First-principles data

1. Rh5Ir7 (space group C2/m): r2SCAN electrons per atom (filled shells, Rh 4d) 8.2, band centre from the Fermi level (filled shells, Rh 4d) -3.31 eV, electrons per atom (filled shells, Ir 5d) 7.8, band centre from the Fermi level (filled shells, Ir 5d) -3.92 eV
2. Sr6Bi2NS (space group Fm-3m): r2SCAN+rVV10 states at the Fermi level per eV per atom of its element (Sr 4d) 0.38, states at the Fermi level per eV per atom of its element (Bi 6s) 0.068, states at the Fermi level per eV per atom of its element (Bi 6p) 0.046, states at the Fermi level per eV per atom of its element (N 2p) 0.010, states at the Fermi level per eV per atom of its element (S 3p) 0.007